Simulation summary

amorphous SiO₂ with 4.1 OH groups/nm², Cl atom (bonded to Al; accepting an H bond from O; one of 2 alike) of intact adsorbed AlMeCl2, surface concentration Γ = 0.69 nm⁻² by r²SCAN ΔSCF on r²SCAN+rVV10 geometries (remark: not checked against measurements; one small patch, and a learned potential made the glass; the surface is metastable, as it has a lower form) -> core-level Cl 2p3/2 binding-energy shift (relative to Cl bonded to Al in gaseous AlMeCl2) -1.07 eV, initial-state part of the Cl 2p3/2 shift (relative to Cl bonded to Al in gaseous AlMeCl2) -0.45 eV, final-state (screening) part of the Cl 2p3/2 shift (relative to Cl bonded to Al in gaseous AlMeCl2) -0.62 eV